Computed values

## bond scission in CHNH₂* yielding CNH₂* + H* on Si-terminated TiSi(210) (axes chosen so that b < c < a)
RPBE//rev-vdW-DF2 results
remark: not checked against measurements
reaction energy (each species adsorbed separately): 0.48 eV

## bare Cu(111) vs. methylated amorphous SiO₂ standing in for SiOCH, σ(Si-CH₃) = 2.8 nm⁻², σ(OH) = 1.4 nm⁻², initial uptake of RuO4 after the inhibitor hexanethiol (100 Pa; a layer with a one-molecule gap in each cell wherever it stays), at 10 Pa precursor
transition-state theory on optB88-vdW//r2SCAN+rVV10 (no better than guessing on published processes) results
remark: r2SCAN+rVV10 missed its lab check on sticking probabilities; first steps on ideal surfaces, not a film's selectivity; one patch of a glass that a learned potential made; the slab may have a lower form; this approach missed its lab check on selectivity; uptake on Cu(111) is rough; uptake on SiOCH may be too low
log10 of the uptake rate on Cu(111) over that on SiOCH (150 °C): 12.0
log10 of the uptake rate on Cu(111) over that on SiOCH (250 °C): 10.5

## low-density amorphous InGaZnO₄ (4.75 g/cm³), O atom (bonded to 2 Ga and 1 Zn; 3.13 Å from the defect) at an O vacancy (charge +2; the missing O was bonded to 1 In, 1 Ga and 1 Zn; nearest metals In at 2.3 Å, Zn at 2.4 Å, Ga at 2.7 Å, Zn at 2.9 Å and Zn at 3.5 Å)
r2SCAN results
remark: such values missed their lab check; a learned potential made the glass; includes a lasting rearrangement of the glass
quadrupole coupling C_Q of ¹⁷O: 4.07 MHz
field-gradient asymmetry η: 0.54

## gas-phase DI channel e⁻ + RuCl₂Br → 2e⁻ + RuCl₂⁺ + Br
CCSD(T)//ωB97X-D3(BJ) results
remark: not checked against measurements
thermochemical threshold energy at 0 K: 11.66 eV